DFT results

tetragonal MgZrRh in #129, Ag atom occupying a Mg lattice site, 1 in 18; HSE06; substitution energy 0.52 eV
tetragonal InBN2 in #122, (110)-oriented surface, 6.3 Å film; MGGAC; electron affinity 3.91 eV
rhombohedral Nb3W in #166, neutral Nb monovacancy, 32-atom cell; r2SCAN; mean outward shift of the defect site's first shell of neighbours -0.093 Å; largest shift of a host atom 0.122 Å
tetragonal RbKTlFeO4 in #82; PBEsol (remark: not the ground state); volume 17.9 Å³/atom